DFT-HSE06 run on interstitial germanium near the interface of a HfO2/SiO2 stack on Si0.75Ge0.25(001) strained to the Si lattice, 0.9 Å into the Si0.75Ge0.25 from interface 4, the lower (001) face of Si0.75Ge0.25 against SiO2, bonded to 3 O at charge +2, bonded to 2 Si at charge -1 (remark: one site in one model; one charge is only metastable; its depth differs with its charge; this method missed its lab check; includes rebonding) finished: Franck–Condon (vertical) charge transition level, +2 → +1, above the Si0.75Ge0.25 valence band edge = 0.99 eV, Franck-Condon relaxation energy in charge state +1 after the vertical transition from +2 = 1.15 eV, offset ΔQ of the potential energy minima in the configuration coordinate diagram, +2/+1 = 36.2 amu^½ Å